Calculated properties

Cu2SnTe3 [Imm2], at 4.5 GPa by DFT (PBEsol) -> density of states within about 0.2 eV of the Fermi level 0.116 states/eV per atom
Ba2H2Se [I4/mmm, no. 139], -1% biaxial strain in the (100) plane by WC -> energy relative to the unstrained cell 1.405 meV/atom, mean in-plane stress, positive in tension -0.870 GPa